{"formula": "GaAuYMg", "sg": "F-43m", "xc": "DFT (LDA)", "formation energy [eV per atom]": -0.71}